We ran scalar-relativistic CCSD(T) on a two-atom system of uncharged Ni and Cu in free space (head-on impact, CM-frame energies, lowest electronic state obtained) (remark: not checked against measurements) and found that its closest-approach distance at 1 eV is 1.701 Å, its closest-approach distance at 3 eV is 1.596 Å, its closest-approach distance at 10 eV is 1.410 Å and its closest-approach distance at 100 eV is 0.964 Å.
We ran scalar-relativistic r2SCAN on a two-atom system of uncharged Pd and Pt in free space (head-on impact, CM-frame energies, lowest electronic state obtained) (remark: not checked against measurements; lacks spin-orbit coupling, which matters here) and found that its closest-approach distance at 1 eV is 1.884 Å, its closest-approach distance at 3 eV is 1.812 Å, its closest-approach distance at 10 eV is 1.660 Å, its closest-approach distance at 30 eV is 1.463 Å and its closest-approach distance at 100 eV is 1.209 Å.
When an isolated pair of neutral Rh and Lu atoms (lowest electronic state found, head-on collision, by centre-of-mass energy) is calculated with scalar-relativistic r2SCAN (remark: not checked against measurements), the closest-approach distance at 1000 eV is 0.709 Å and the closest-approach distance at 3000 eV is 0.524 Å.
We ran scalar-relativistic r2SCAN on a two-atom system of uncharged Ti and Br in free space (head-on impact, CM-frame energies, lowest electronic state obtained) (remark: not checked against measurements) and found that its closest-approach distance at 300 eV is 0.794 Å, its closest-approach distance at 1000 eV is 0.546 Å and its closest-approach distance at 3000 eV is 0.3807 Å.
When an isolated pair of neutral Be and Si atoms (lowest electronic state found, head-on collision, by centre-of-mass energy) is calculated with scalar-relativistic r2SCAN (remark: not checked against measurements), the closest-approach distance at 1 eV is 1.567 Å, the closest-approach distance at 3 eV is 1.459 Å, the closest-approach distance at 10 eV is 1.222 Å, the closest-approach distance at 30 eV is 0.909 Å, the closest-approach distance at 100 eV is 0.621 Å and the closest-approach distance at 300 eV is 0.4232 Å.
We ran scalar-relativistic Hartree-Fock on a two-atom system of uncharged C and Sb in free space (head-on impact, CM-frame energies, lowest electronic state obtained) (remark: not checked against measurements) and found that its closest-approach distance at 1000 eV is 0.4306 Å and its closest-approach distance at 3000 eV is 0.2733 Å.
When a two-atom system of uncharged Be and La in free space (head-on impact, CM-frame energies, lowest electronic state obtained) is calculated with scalar-relativistic MP2 (remark: not checked against measurements; less sure, as one determinant describes the pair poorly), the closest-approach distance at 3 eV is 1.785 Å and the closest-approach distance at 300 eV is 0.599 Å.
We ran scalar-relativistic MP2 on a two-atom system of uncharged Ti and Y in free space (head-on impact, CM-frame energies, lowest electronic state obtained) (remark: not checked against measurements) and found that its closest-approach distance at 100 eV is 1.044 Å, its closest-approach distance at 300 eV is 0.809 Å, its closest-approach distance at 1000 eV is 0.570 Å and its closest-approach distance at 3000 eV is 0.3914 Å.
When a two-atom system of uncharged Be and Xe in free space (head-on impact, CM-frame energies, lowest electronic state obtained) is calculated with scalar-relativistic MP2 (remark: not checked against measurements), the closest-approach distance at 1 eV is 2.411 Å, the closest-approach distance at 3 eV is 1.930 Å, the closest-approach distance at 10 eV is 1.520 Å, the closest-approach distance at 30 eV is 1.200 Å, the closest-approach distance at 100 eV is 0.858 Å and the closest-approach distance at 300 eV is 0.605 Å.
When a two-atom system of uncharged Mg and Pd in free space (head-on impact, CM-frame energies, lowest electronic state obtained) is calculated with scalar-relativistic PBE0 (remark: not checked against measurements), the closest-approach distance at 1000 eV is 0.510 Å and the closest-approach distance at 3000 eV is 0.3405 Å.
We ran scalar-relativistic ωB97M-V on a two-atom system of uncharged Pd and Cs in free space (head-on impact, CM-frame energies, lowest electronic state obtained) (remark: not checked against measurements) and found that its closest-approach distance at 1000 eV is 0.725 Å and its closest-approach distance at 3000 eV is 0.524 Å.
We ran scalar-relativistic PBE0 on a two-atom system of uncharged As and Rh in free space (head-on impact, CM-frame energies, lowest electronic state obtained) (remark: not checked against measurements) and found that its closest-approach distance at 1 eV is 1.731 Å, its closest-approach distance at 3 eV is 1.664 Å, its closest-approach distance at 10 eV is 1.525 Å, its closest-approach distance at 30 eV is 1.341 Å, its closest-approach distance at 100 eV is 1.105 Å and its closest-approach distance at 300 eV is 0.872 Å.
When a two-atom system of uncharged Zr and Tc in free space (head-on impact, CM-frame energies, lowest electronic state obtained) is calculated with scalar-relativistic ωB97M-V (remark: not checked against measurements), the closest-approach distance at 1000 eV is 0.665 Å and the closest-approach distance at 3000 eV is 0.4727 Å.
When an isolated pair of neutral Na and Y atoms (lowest electronic state found, head-on collision, by centre-of-mass energy) is calculated with scalar-relativistic LDA (remark: not checked against measurements), the closest-approach distance at 1 eV is 2.188 Å, the closest-approach distance at 3 eV is 1.900 Å, the closest-approach distance at 10 eV is 1.569 Å, the closest-approach distance at 30 eV is 1.270 Å, the closest-approach distance at 100 eV is 0.943 Å and the closest-approach distance at 300 eV is 0.697 Å.
When an isolated pair of neutral Cs and Au atoms (lowest electronic state found, head-on collision, by centre-of-mass energy) is calculated with scalar-relativistic r2SCAN (remark: not checked against measurements), the closest-approach distance at 1 eV is 2.104 Å, the closest-approach distance at 3 eV is 1.999 Å, the closest-approach distance at 10 eV is 1.800 Å, the closest-approach distance at 30 eV is 1.564 Å, the closest-approach distance at 100 eV is 1.285 Å and the closest-approach distance at 300 eV is 1.038 Å.
When a two-atom system of uncharged Sc and Rh in free space (head-on impact, CM-frame energies, lowest electronic state obtained) is calculated with scalar-relativistic Hartree-Fock (remark: not checked against measurements), the closest-approach distance at 3000 eV is 0.4029 Å.
We ran scalar-relativistic LDA on an isolated pair of neutral As and Tc atoms (lowest electronic state found, head-on collision, by centre-of-mass energy) (remark: not checked against measurements) and found that its closest-approach distance at 1000 eV is 0.622 Å and its closest-approach distance at 3000 eV is 0.4492 Å.
When a two-atom system of uncharged Ne and Cr in free space (head-on impact, CM-frame energies, lowest electronic state obtained) is calculated with scalar-relativistic CCSD(T) (remark: not checked against measurements), the closest-approach distance at 1000 eV is 0.402 Å and the closest-approach distance at 3000 eV is 0.2507 Å.
We ran scalar-relativistic r2SCAN on an isolated pair of neutral Ru and Rh atoms (lowest electronic state found, head-on collision, by centre-of-mass energy) (remark: not checked against measurements) and found that its closest-approach distance at 1000 eV is 0.690 Å and its closest-approach distance at 3000 eV is 0.4909 Å.
When a two-atom system of uncharged C and O in free space (head-on impact, CM-frame energies, lowest electronic state obtained) is calculated with scalar-relativistic r2SCAN (remark: not checked against measurements), the closest-approach distance at 1000 eV is 0.2164 Å and the closest-approach distance at 3000 eV is 0.1174 Å.
We ran scalar-relativistic Hartree-Fock on a homonuclear pair of neutral zinc atoms in isolation (head-on impact, CM-frame energies, lowest electronic state obtained) (remark: not checked against measurements) and found that its closest-approach distance at 1 eV is 2.369 Å, its closest-approach distance at 3 eV is 1.949 Å, its closest-approach distance at 10 eV is 1.557 Å, its closest-approach distance at 30 eV is 1.268 Å, its closest-approach distance at 100 eV is 1.007 Å and its closest-approach distance at 300 eV is 0.780 Å.
We ran scalar-relativistic MP2 on a two-atom system of uncharged Ag and Re in free space (head-on impact, CM-frame energies, lowest electronic state obtained) (remark: not checked against measurements; lacks spin-orbit coupling, which matters here) and found that its closest-approach distance at 1 eV is 2.113 Å, its closest-approach distance at 3 eV is 1.974 Å, its closest-approach distance at 10 eV is 1.746 Å, its closest-approach distance at 30 eV is 1.486 Å and its closest-approach distance at 100 eV is 1.206 Å.
We ran scalar-relativistic PBE0 on a two-atom system of uncharged Si and Tl in free space (head-on impact, CM-frame energies, lowest electronic state obtained) (remark: not checked against measurements; lacks spin-orbit coupling, which matters here) and found that its closest-approach distance at 1 eV is 1.946 Å, its closest-approach distance at 3 eV is 1.819 Å, its closest-approach distance at 10 eV is 1.599 Å, its closest-approach distance at 30 eV is 1.350 Å and its closest-approach distance at 100 eV is 1.068 Å.
When a two-atom system of uncharged Si and Ta in free space (head-on impact, CM-frame energies, lowest electronic state obtained) is calculated with scalar-relativistic r2SCAN (remark: not checked against measurements), the closest-approach distance at 300 eV is 0.792 Å, the closest-approach distance at 1000 eV is 0.560 Å and the closest-approach distance at 3000 eV is 0.3913 Å.